Calculated properties

Compound; Space group; Case; Functional; Remark; Result
amorphous oxide with a metal composition of In:Ga:Zn = 2:1:2; -; "Zn atom (bonded to 5 O; 4.00 Å from the defect) at an O vacancy holding one H (charge -1; as H on metal; the missing O was bonded to 1 In, 1 Ga and 1 Zn; nearest metals Ga at 1.8 Å, Zn at 1.9 Å, Zn at 2.5 Å, In at 2.7 Å and Ga at 3.6 Å)"; DFT-r2SCAN; "such values missed their lab check; a learned potential made the glass; it may ionize in a larger cell; metals trap two of the electrons, and in HSE06 such forms are almost never as stable as charge +1"; "⁶⁷Zn quadrupolar coupling constant C_Q 16.6 MHz; η (EFG) 0.53"
aqueous [Ca(C3H3O4)(H2O)6]⁺ ion; -; "dodecahedral, singlet, ligand bound by 2 carboxyl O, protonated at carboxyl O; ligand, in any protonation state: malonate"; B3LYP-D4/C-PCM with 12 explicit outer waters; -; "Ca–O(ligand carboxyl) bond distance (mean) 2.540 Å; average Ca–OH₂ bond length 2.492 Å; number of hydrogen bonds accepted from the solute by outer-shell water molecules 11; number of H-bonds accepted from outer-shell waters 6"
monoclinic hafnia; -; C_O–Va_O center, first O site 4-coordinate by Hf, mean 2.20 Å, second O site 3-coordinate by Hf, mean 2.08 Å, spin-only moments 1 μB (charge -1) and 0 μB (charge -2), charge -2 in a higher-lying local minimum; DD-r²SCAN; "the host also self-traps holes; such values missed their lab check"; FWHM at 0 K of the luminescence from hole capture by a centre of charge -2 0.48 eV
amorphous In-Ga-Zn oxide (In:Ga:Zn = 1:1:4); -; "O atom (neighbours Ga at 1.90 Å (which has 4 O), Ga at 1.91 Å (4 O), Zn at 1.95 Å (4 O), Zn at 2.27 Å (4 O); 1.59 Å from the defect) at an O vacancy (charge +2; the missing O was bonded to 1 In, 1 Ga and 2 Zn; nearest metals Zn at 2.1 Å, Zn at 2.3 Å, Ga at 2.3 Å, In at 2.6 Å and Ga at 2.9 Å), 1 eV broadening, energy scale calibrated to ZnO's measured peak"; r²SCAN with half a core hole; "not checked against measurements; a learned potential made the glass"; "cross section at the 1st of 3 maxima in the O K-edge NEXAFS spectrum 1.45 Mb; cross section at the 2nd of 3 maxima in the O K-edge NEXAFS 1.39 Mb; oxygen K-edge X-ray absorption cross section at peak 3 of 3 0.46 Mb"
amorphous SiO2 surface model (OH coverage = 4.1 nm⁻²); -; band of the O-H stretch of weakly hydrogen-bonded OH bonded to Si (one mode per cell) at the reacting site before the step O-H* + O-Ru(C5H5)* → (O)2Ru* + CpH (earlier: RuCp2 binds at O-H and loses Cp as CpH), simulation cell of 1.5 nm²; r²SCAN+rVV10; "such values missed their lab check in r2SCAN+rVV10; one small patch, and a learned potential made the glass; rough for a hydrogen-bonded group"; anharmonic vibrational frequency in the Morse approximation 3577 cm-1
cubic BN (F-43m) with S at 3.12% of the N positions and a dopant density of 2.7 × 10²¹ /cm³; -; neutral dopants in a periodic supercell, undoped r2SCAN lattice parameters; DFT-r2SCAN; the same calculation in HSE06 missed its lab check; SOC-induced change in the optical effective mass (undoped host, rigid-band approximation, same electron concentration) 0.0 %
outward diffusion of O at the N-terminated ε-TaN(10-11) surface; -; the most weakly bound atom of an adsorbed layer of 4.8 O atoms/nm² (4 per cell), with the others left on the surface, from its most stable site 2.15 to 4.3 Å deep to that up to 2.15 Å deep; RPBE on rescaled rev-vdW-DF2 geometries; "not checked against measurements; the saddle leads to a state with a displaced host atom"; E_a (overall, without ZPE) 2.98 eV
the reaction Ti(CH3)Cl3* → TiCl3* + CH3* on Si-terminated C54-TiSi2(111) precovered with 17.6 Ti per nm²; -; 1.36 nm² cell; harmonic transition-state theory on rev-vdW-DF2; "this method missed its lab check on clean surfaces' barriers; may be too fast, as any rise to the separated fragments isn't counted"; reactive sticking coefficient at 300 °C (log10) 0.0
inward hopping of F at the Si termination of Mo3Si(110); -; adsorbed fluorine at 10.3 atoms per nm² (7 per cell), only the most loosely bound atom below the surface, moving from its most favorable site at most 2.15 Å deep to the most favorable one between 2.15 and 4.3 Å deep; r²SCAN+rVV10 + harmonic transition-state theory on rescaled rev-vdW-DF2 geometries and vibrations; not checked against measurements; "log₁₀(k/s⁻¹) at 200 °C 12.5; log₁₀(k/s⁻¹) at 300 °C 12.6; log₁₀(k/s⁻¹) at 400 °C 12.6"
m-zirconium dioxide; -; Cl_O–Y_Zr center, charge -1, spin 1/2, on the O site with 3 Zr at a mean 2.09 Å, about C1 symmetry, nucleus: Zr with 7 O at 2.06 to 2.29 Å, 3.11 Å from the atom with the most spin; DD-PBE0 on HSE06 geometries; "hardly checked against measurements for such a metal; the orbital term is left out, and may be large; the isotropic part lacks core polarization"; b(⁹¹Zr) (axial hf coupling, A∥ = a + 2b) -7.09 MHz
adsorbed SiH4 on Mo(110) with preadsorbed I at 6.2 atoms/nm²; -; A = 1.12 nm²; r²SCAN+rVV10//rev-vdW-DF2; "the same calculation in rev-vdW-DF2 missed its lab check on clean surfaces; the layer rearranges into a higher form than its reference, and a lower one may exist; it may split as it lands; an adsorbed state may be short-lived"; ΔE_ads relative to the clean surface (positive = weaker adsorption) 2.29 eV
the reaction MoO2Br2* → MoO2Br* + Br* on Si-terminated tetragonal MoSi2(112) precovered with 6.5 CH3 per nm²; -; 1.24 nm² cell; r²SCAN+rVV10//rev-vdW-DF2; "the same calculation in rev-vdW-DF2 missed its lab check on clean surfaces' barriers; the surface itself rearranges; the layer rearranges into a higher form than its reference, and a lower one may exist; it may split as it lands; the layer has a lower arrangement that the search missed; the saddle has no imaginary mode on a rigid slab; may include a further rebuilding of the surface"; activation energy (E_a) relative to the adsorbed reactant state 0.47 eV
atomic H on the Al-terminated γ-TiAl(110) surface; -; indices of the four-atom cell, the most weakly bound atom of an adsorbed layer of 10.2 H atoms/nm² (7 per cell), with the others left on the surface, most stable site; rev-vdW-DF2; -; "wavenumber ν̃ of the lowest of three localised hydrogen vibrations in a static lattice 440 cm-1; middle of the three vibrational frequencies of H (host atoms fixed) 514 cm-1; highest of the three H normal-mode frequencies in a rigid host 1754 cm-1"
cubic niobium monocarbide (NbC); Fm-3m; indium diffusion by exchange with a vacancy, C-site substitutional–vacancy pair, vacancy also on the C site; DFT-r2SCAN; "not checked against measurements; activation energies built on it missed their lab check"; "migration barrier in all three dimensions 2.75 eV; highest saddle-point energy for solute jumps, relative to the most stable solute–vacancy pair 2.29 eV"
Cd(OH)(H2O)2-TeH(aq); -; initial state, bond at the dash not yet attacked; ωB97M-V/SMD//B3LYP-D4; a structure keeps a stray imaginary mode; "Cd–Te(leaving group) Wiberg bond index 0.50; net atomic charge of the cadmium centre from intrinsic atomic orbitals 1.39 e; partial charge on the leaving tellurium from intrinsic atomic orbital analysis -0.61 e; HOMO level -8.084 eV; E_LUMO (possibly a diffuse state) 0.487 eV"
non-crystalline In-Zn oxide of metal composition In:Zn = 1:5; -; "O atom (bonded to 1 In and 3 Zn; 2.74 Å from the defect) at an O vacancy with one H 2.3 Å away (charge -1; as H on metal; the missing O was bonded to 1 In and 4 Zn; the metals nearest to the vacant site are Zn at 1.5 Å, Zn at 1.7 Å, Zn at 2.0 Å, Zn at 2.4 Å and In at 2.4 Å)"; DFT-r2SCAN; "such values missed their lab check; a learned potential made the glass; it may ionize in a larger cell; metals trap two of the electrons, and in HSE06 such forms are almost never as stable as charge +1"; "nuclear quadrupole coupling constant C_Q of ¹⁷O 1.75 MHz; η (EFG) 0.45"
the gas-phase dissociative ionization e⁻ + La(NH2)(NEtMe)2 → La(NEtMe)2 + NH2⁺ + 2 e⁻; -; -; ωB97M-V//ωB97X-D3(BJ); not checked against measurements; minimum energy thermochemically required for the reaction at 0 K 15.23 eV
clean AlAs(001)-c(4×4)β; -; reaction H2(g) → H* + H* (dissociative adsorption) at the two atoms of one dimer (bare As and bare As), the dimer is the middle one of its block, 1.28 nm² cell; RPBE//r²SCAN+rVV10; "not checked against measurements; other bonds change too"; overall reaction energy, from the separated reactants to the product 1.41 eV
amorphous oxide with a metal composition of In:Ga:Zn = 2:1:3; -; "H atom (neighbours Ga at 1.61 Å (which has 3 O), In at 2.07 Å (4 O); nearest O at 2.63 and 2.65 Å) at interstitial H (charge -1; as H on metal; nearest metals Ga at 1.6 Å, In at 2.1 Å, In at 2.9 Å, Zn at 3.4 Å and Ga at 3.7 Å)"; HSE06 on r²SCAN geometries; "such values missed their lab check, which had only other elements; a learned potential made the glass; usually not the lowest form at this charge; includes a lasting rearrangement of the glass"; "C_Q (e²qQ/h) of ²H 0.072 MHz; η (EFG) 0.24"
bare Ge(100), with buckled dimers (p(2×2)); -; intact adsorbed Si2Cl6, coverage 0.78 per nm²; r²SCAN on r²SCAN+rVV10 geometries; at best metastable, as a reacted form is lower; vacuum level (VL) shift due to the adsorbate, referenced to the adsorbate-free surface 0.53 eV
RuO(OH)* + H* -> RuO* + H2O* on Al/Ru-terminated RuAl (110); -; -; optB88-vdW//rev-vdW-DF2; "the same calculation in rev-vdW-DF2 missed its lab check; the saddle is only one stage's, and another may be higher; DFT didn't follow the whole path"; activation barrier from reactants adsorbed at infinite separation 1.84 eV
non-crystalline In-Zn oxide of metal composition In:Zn = 2:1; -; O atom (bonded to 3 In and 1 Zn at 2.14 to 2.30 Å), pristine, quenched model 3; HSE06 on r²SCAN geometries; "such values missed their lab check; a learned potential made the glass"; nuclear quadrupole coupling constant C_Q of ¹⁷O 4.17 MHz
tetragonal ordered Mg0.5Zn0.5Se; P-4m2; Ru_i center, alloy with an ordered atomic arrangement; r²SCAN+rVV10 with HSE06 band edges; "a lower state may be missing; less sure for a partly filled d or f shell; a charge may not be stable; the host's gap may be too narrow"; "acceptor ionization energy (0/−1) 2.90 eV; (0/−1) charge transition level below the CBM 0.04 eV"
(10-10) facet of LaCl3; -; reaction La* + 3 Cl* + 2 NH3(g) → La vacancy + LaCl(NH2)2(g) + 2 HCl(g) at a top La atom (originally bonded to 8 Cl), cell area 1.96 nm²; RPBE//r²SCAN+rVV10; r2SCAN+rVV10 missed its lab check on which materials etch; overall reaction energy, normalized per atom removed 4.98 eV
H-decorated V_Si near the HfSiO4/Si(001) interface; -; 3.1 Å deep in Si, interface 1, top HfSiO4/Si(001) interface; DFT-HSE06; "one site in one model; includes a wider rearrangement of the stack; the defect moves or rebonds away from this site; not checked against measurements"; "binding energy of H relative to a free H atom (positive if bound), charge state 0 before and after binding 1.89 eV; binding energy of H relative to a free H atom (positive if bound), charge state -1 before and after binding 2.50 eV; binding energy E_b with respect to a free H atom (E_F at Si mid-gap, E_b > 0 if bound) 1.89 eV; binding energy referenced to a single H atom in vacuum (n-type limit with E_F at the Si CBM, positive for exothermic binding) 2.27 eV"
gas-phase dissociation GeCl2(OiPr) → GeCl(OiPr) + Cl; -; -; CCSD(T)//ωB97X-D3(BJ); not checked against measurements; bond cleavage energy at 0 K 1.79 eV
third transition state in the aqueous cleavage of the Zr-O bond of Zr(OH)3-OSi(OH)3 (a cluster model of a silicate of Zr) by H3PO4; -; "3 further explicit waters, etchant at 1 mol/L, a path on which the metal first binds the new group; at this point: Zr-O breaks"; B3LYP-D4/C-PCM; -; imaginary frequency (absolute value) 73 cm-1
Ca-doped rock-salt BaO (1 Ca replacing Ba in 16 formula units); -; fully optimized at 0 GPa, R3m space group; r²SCAN+rVV10; not checked against measurements; "fractional contribution of oxygen to the valence band edge 0.86; fractional contribution of barium to the valence band edge 0.14; fraction of Ba character at the bottom of the conduction band 0.92"
Ta2N; P-31m; added Cr atom, having taken the site of one N, which it pushed off; DFT-r2SCAN; -; "QTAIM atomic charge q(Cr) -0.74 e; Cr magnetic moment 0 μB; V_rel 16.0 Å^3; d_min(Cr-N) 2.12 Å; d_min(Cr-Ta) 2.35 Å"
[MoO(C2H3O2)(OH)2(H2O)2] in aqueous solution; -; "distorted octahedral, doublet, ligand bound by 1 carboxyl O; ligand, in any protonation state: acetate"; ωB97M-V/SMD//B3LYP-D4 with no outer waters; -; spin population at the Mo center 0.98
wurtzite AlN(0001) capacitor with short-circuited Pt(111) electrodes; -; 8 cation planes thick, fcc Pt strained to fit the film, single domain, with 1/3 F added for each outermost cation at its top interface, polarized toward the top interface, planes counted from the interface that the polarization points away from; r²SCAN+rVV10; "not checked against measurements; an electrode reconstructed"; "Bader charge averaged over the cations in cation plane 7 2.40 e; Bader charge averaged over the cations in cation plane 8 2.36 e"
γ-InSe (R3m) with 6.25 at.% of the In sublattice occupied by Si (1.1×10^21 cm^-3); -; bulk layered host, neutral dopants in periodic supercell geometry at the site neighboring 3 Se and 1 In (top half of the layer in z), lattice held at undoped r2SCAN+rVV10 values, site sym. 3m, w/o SOC; r²SCAN on r²SCAN+rVV10 geometries; "the same calculation in HSE06 missed its lab check; another form is close in energy, and other methods may prefer it"; "optical effective mass for E ∥ c (pure host, rigid bands, equal electron count) 0.401 m_0; in-plane (⊥ c) electron optical mass for the rigid-band host at equal carrier concentration 0.405 m_0"